Simulation summary

formula & case & functional & remark & result \\
\hline
β-Si3N4(0001) with 6.0 NH2 and 6.0 NH per nm² & band of the C-C stretch of CH2 bonded to C and Si (mixed with the rock of CH3 bonded to C; C-C stretch of CH3 bonded to C; the lower in wavenumber of 2 such; one mode per cell) at the reacting site after the step N-H* + Si(nPr)Cl3 → N-Si(nPr)Cl2* + HCl, 1.5 nm² cell & r2SCAN+rVV10 & not checked against measurements; the product may have lower forms & IR intensity per cell with the field normal to the surface 0.0 km/mol \\
Y–O bond cleavage in YF2(H2O)-OY(OH)2(H2O) (a cluster model of Y2O3) by F⁻ in aqueous solution & pathway with the entering group first bound to the metal, at 1 M etchant with 3 more explicit waters & r2SCAN-D4/SMD//B3LYP-D4 & this method missed its lab check; the change with temperature is unreliable; the metal has fewer neighbors than in many solids, so may react far more easily than its film; the metal may hold too few waters; ωB97M-V's barriers on metals are below measured ones; forms with a further bridge, which can be much lower, were left out & common logarithm of the transition-state theory (TST) rate per bond per second in 1 molar etchant at 80 °C 7.7 \\